H2 on the (0001) surface of ruthenium precovered with 5.9 C2H5 species per nm², 1.02 nm² cell
functional: r²SCAN+rVV10//rev-vdW-DF2
remark: the same calculation in rev-vdW-DF2 missed its lab check on clean surfaces; a stray imaginary mode, so a lower structure may lie near; an adsorbed state may be short-lived
adsorption energy (negative if bound): -0.06 eV

atomic F adsorbed on bare θ-TaN(0001), ending in Ta, coverage 1.12 per nm²
functional: vdW-DF2
remark: the same calculation in r2SCAN+rVV10 missed its lab check; the surface is metastable, as it has a lower form
adsorption energy (negative if bound): -5.81 eV
adsorption energy (against half a free F2 molecule): -4.90 eV

SiH2Cl2 on Ir(111) precovered with 0.25 ML O in fcc sites, (2×2) cell, coverage 0.98 per nm², intact
functional: r²SCAN+rVV10
remark: not checked against measurements; at best metastable, as a reacted form is lower in r2SCAN+rVV10
adsorption energy (negative if bound): -0.87 eV

CF3COOH/NiAl(110) adsorption system with a bare substrate, coverage 1.08 per nm², intact
functional: rev-vdW-DF2
remark: the same calculation in r2SCAN+rVV10 missed its lab check
adsorption energy (negative if bound): -1.19 eV

adsorbed C2H2 on the Si0.5Ge0.5(100)-2×1 surface with singly H-terminated dimers (one H per dimer atom), coverage 0.82 per nm², intact
functional: ωB97M-V//r²SCAN+rVV10
remark: not checked against measurements; one random arrangement of the alloy; at best metastable, as a reacted form is lower in r2SCAN+rVV10
adsorption energy (negative if bound): -0.18 eV

Al(N(CH3)2)2Cl adsorbed on Al-terminated γ-TiAl(110)
functional: r²SCAN+rVV10//rev-vdW-DF2
remark: the same calculation in rev-vdW-DF2 missed its lab check; the slab's lower magnetic state isn't used
adsorption energy (negative if bound): -3.04 eV
formation energy (against Al(s), CH4(g), NH3(g), HCl(g) and H2(g)): -0.40 eV

toluene adsorbed on hydroxylated α-Al2O3(0001), with 15.3 bridging OH per nm², coverage 0.73 per nm², intact
functional: rev-vdW-DF2//r²SCAN+rVV10
remark: not checked against measurements
adsorption energy (negative if bound): -0.55 eV

CHF3 adsorbed on the amorphous SiO2 surface carrying 4.1 OH per square nanometre, coverage 0.69 per nm², intact
functional: ωB97M-V//r²SCAN+rVV10
remark: the same calculation in r2SCAN+rVV10 missed its lab check; one small patch, and a learned potential made the glass; the surface is metastable, as it has a lower form
adsorption energy (negative if bound): -0.41 eV

H2S adsorbed on graphite(0001), coverage 0.77 per nm², intact
functional: rev-vdW-DF2//r²SCAN+rVV10
remark: not checked against measurements
adsorption energy (negative if bound): -0.18 eV

TMA on the clean Re(0001) surface, coverage 0.95 per nm², intact
functional: vdW-DF2
remark: the same calculation in r2SCAN+rVV10 missed its lab check; counts from the monomer, though the vapour can be largely dimers
adsorption energy (negative if bound): -0.74 eV

InMe3 adsorbed on Si(100)-(2×1), with one OH and one H on each dimer, and every OH on the same side of the row, coverage 0.85 per nm², intact
functional: RPBE-D3//r²SCAN+rVV10
remark: not checked against measurements
adsorption energy (negative if bound): -0.67 eV

SiHCl3/(2×1)-O/W(110) with half a monolayer of threefold-site O, coverage 0.88 per nm², intact
functional: rev-vdW-DF2
remark: not checked against measurements; at best metastable, as a reacted form is lower in r2SCAN+rVV10
adsorption energy (negative if bound): -0.42 eV

BHF2 on Mo(110)
functional: r²SCAN+rVV10//rev-vdW-DF2
remark: the same calculation in rev-vdW-DF2 missed its lab check
adsorption energy (negative if bound): -1.42 eV
formation energy (against HF(g), BH3(g) and H2(g)): -4.43 eV

BMe3 adsorbed on bare Co(0001), coverage 1.19 per nm², intact
functional: vdW-DF2
remark: the same calculation in r2SCAN+rVV10 missed its lab check
adsorption energy (negative if bound): -0.34 eV

H2S/In0.5Ga0.5As(110) adsorption system with a bare substrate, coverage 0.69 per nm², intact
functional: RPA@PBEsol//r²SCAN+rVV10
remark: this method missed its lab check; the alloy is an ordered stand-in
adsorption energy (negative if bound): -0.61 eV

H2S on the clean TiN(111) surface, Ti-terminated, coverage 1.08 per nm², intact
functional: rev-vdW-DF2
remark: the same calculation in r2SCAN+rVV10 missed its lab check; at best metastable, as a reacted form is lower in r2SCAN+rVV10
adsorption energy (negative if bound): -1.46 eV